Calculated properties

orthorhombic Dy3CuO (001) (Cmcm) / r2SCAN meta-GGA / WF 2.87 eV
tetragonal ScHf5Si4 (310) (P4/m) / r2SCAN meta-GGA / WF 3.81 eV
hexagonal SrTa2N3 (10-10) (P6_3/mcm) / r2SCAN meta-GGA / WF 2.49 eV
Mo3Os2C (P4132), (211) surface / r2SCAN meta-GGA / WF 4.37 eV
β-Ti3Au (321) / r²SCAN+rVV10 / WF 3.72 eV
rhombohedral Zr4BN3 (01-18) (R-3m) / r2SCAN meta-GGA / WF 2.93 eV
tetragonal Ni5B3 (101) (I4/mcm), no spin / r2SCAN meta-GGA / WF 5.06 eV
tetragonal TcCo2In4 (100) (P4/mmm) / r2SCAN meta-GGA / WF 4.24 eV
monoclinic Mo3Al8 (113) (C2/m) / r2SCAN meta-GGA / WF 4.42 eV
orthorhombic HfNb2C2 (103) (Immm) / r2SCAN meta-GGA / WF 3.85 eV
monoclinic Sc2Ti3Si4 (001) (P2_1/c) / r2SCAN meta-GGA / WF 3.67 eV
orthorhombic TaW2 (010) (Fmmm) / r²SCAN+rVV10 / WF 4.94 eV
tetragonal ScCoGa5 (113) (P4/mmm), no spin / r2SCAN meta-GGA / WF 4.33 eV
orthorhombic Sc3Se4 (111) (Cmmm) / r2SCAN meta-GGA / WF 4.02 eV
rhombohedral Mn6Co6Ga3Ge (11-20) (R3m) / r2SCAN meta-GGA / WF 4.65 eV
tetragonal FeAl4Si (100) (I4/mcm), no spin / r2SCAN meta-GGA / WF 4.31 eV
rhombohedral Hf3O (01-12) (R-3c) / DFT (PBEsol) / WF 3.71 eV
Ti4GeN3 (P63/mmc), (10-10) surface / r2SCAN meta-GGA / WF 3.12 eV
monoclinic Co2GeAs (210) (P2_1/c), no spin / DFT (PBEsol) / WF 4.79 eV
hexagonal GdCdSn (10-14) (P6_3/mmc) / r2SCAN meta-GGA / WF 4.04 eV
orthorhombic Cu3Zn2Al (151) (Cmmm) / r2SCAN meta-GGA / WF 4.55 eV
monoclinic Pd5Se2 (111) (C2/c) / r2SCAN meta-GGA / WF 4.93 eV
rhombohedral ScMg3Rh4 (11-20) (R-3m) / r2SCAN meta-GGA / WF 4.18 eV
ZrFe3 (Pm-3m), (210) surface / r2SCAN meta-GGA / WF 3.75 eV